Simulation summary

Q: What does HSE06 give for Cs2CaZn2S4 (cesium calcium zinc sulfide) [C2/m, monoclinic] (+1% [010] uniaxial strain)?
A: The electron band mass is 0.29 m₀.

Q: What does HSE06+D3(BJ) give for C15H15N3O2 [P-1] (remark: doubtful)?
A: The electron band mass is 4.53 m₀.

Q: What does r2SCAN give for Pb4SSe2Te [I-42m, tetragonal]?
A: The electron band mass is 0.46 m₀.

Q: What does rVV10 give for C2N2S2Se [Pnma, orthorhombic] (under 1 GPa)?
A: The electron band mass is 0.72 m₀.

Task: estimate the HSE06+D3 result for C10H10Au2Cl2N2Se2 [P-1, triclinic] (remark: doubtful).
Answer: electron band mass 4.52 m₀

Q: What does GFN1-xTB (tight binding) give for PtS [P42/m] (+1.5% shear strain between [100] and [001])?
A: The electron band mass is 0.48 m₀.

Q: What does revTPSS give for RbKCdO2 (rubidium potassium cadmium oxide) [I4mm, tetragonal] (+3% (001) biaxial strain, out-of-plane dimension fixed)?
A: The electron band mass is 0.66 m₀.

Q: What does r2SCAN give for Zn3InAlSe6 [R3] (+1.5% biaxial strain in the (0001) plane)?
A: The electron band mass is 0.17 m₀.

Q: What does MS2 give for Ba2SbTaO6 [C2/m, monoclinic] (remark: doubtful)?
A: The electron band mass is 0.48 m₀.

Task: estimate the r2SCAN result for Li4YSc3Te8 (lithium yttrium scandium telluride) [C2/m, monoclinic].
Answer: electron band mass 0.43 m₀

Task: estimate the r²SCAN+D3(BJ) result for C4H6I2N2Zn [Cmcm, orthorhombic].
Answer: electron band mass 1.15 m₀

Q: What does mBEEF give for BaSr3O4 [Cmmm] (remark: doubtful)?
A: The electron band mass is 0.56 m₀.

Task: estimate the PBEsol result for ordered ZnS0.5Se0.5 [R3m, rhombohedral] (under 4.5 GPa).
Answer: electron band mass 0.15 m₀

Task: estimate the HSE06 result for SrMg2As2O8 [P-3, trigonal].
Answer: electron band mass 0.46 m₀

Task: estimate the PBEsol result for Ag3P11 (silver phosphide) [Cm, monoclinic] (under 4.5 GPa).
Answer: electron band mass 0.42 m₀

Q: What does r2SCAN give for TiTeSe4O12 [P-1]?
A: The electron band mass is 1.78 m₀.

Q: What does PBEsol+D3 give for CBrAs [R3m] (remark: doubtful)?
A: The electron band mass is 1.87 m₀.

Q: What does r2SCAN give for Na3Ag3Bi2 intermetallic [R-3m, rhombohedral] (remark: doubtful)?
A: The electron band mass is 0.12 m₀.

Task: estimate the mBJ result for YAgO2 (yttrium silver oxide) [P6_3/mmc, hexagonal].
Answer: electron band mass 0.69 m₀

Q: What does TPSS give for C6H5PO3 [P2_1/m, monoclinic] (under 1 GPa) (remark: doubtful)?
A: The electron band mass is 2.60 m₀.

Q: What does PBEsol give for Ga2Al4P3Sb3 [P-4m2, tetragonal]?
A: The electron band mass is 0.12 m₀.

Q: What does r²SCAN+rVV10 give for CsK2Ag3C6 (cesium potassium silver carbide) [C2/m, monoclinic] (remark: doubtful)?
A: The electron band mass is 0.74 m₀.

Q: What does PBEsol give for Cu2HgSiSeS2Te [Cm, monoclinic] (uniaxial ε_[001] = +3%, ε⊥ = 0) (remark: doubtful: the gap is so narrow that the bands may be inverted)?
A: The electron band mass is 0.11 m₀.

Task: estimate the PBEsol result for Cu2ZnGa2S5 [Cm] (+1.2% biaxial strain in the (010) plane).
Answer: electron band mass 0.12 m₀

Q: What does GLLB-SC give for BaNa2GeSSe3 [Cm, monoclinic] (under biaxial strain of +1% in the (001) plane)?
A: The electron band mass is 0.55 m₀.

Q: What does LDA give for Pb2ZrTiO6 (lead zirconium titanium oxide) [Pmm2, orthorhombic] (under biaxial strain of +0.75% in the (001) plane) (remark: doubtful)?
A: The electron band mass is 0.46 m₀.

Q: What does HSE06+D3(BJ) give for C20H10N2 [P-1, triclinic] (under 3 GPa)?
A: The electron band mass is 2.14 m₀.

Q: What does PBEsol give for CdGa2SiO6 [R3, rhombohedral]?
A: The electron band mass is 0.24 m₀.

Task: estimate the HSE06 result for BeHgZnCdS4 [Cm, monoclinic].
Answer: electron band mass 0.19 m₀

Task: estimate the r2SCAN result for weberite-type La3TaO7 (remark: doubtful).
Answer: electron band mass 1.64 m₀

Q: What does WC give for SrBiCuS2Se [Cmcm, orthorhombic]?
A: The electron band mass is 0.30 m₀.

Q: What does BLYP give for wurtsalt ZnZrN2 [P3m1, trigonal] (remark: doubtful)?
A: The electron band mass is 1.97 m₀.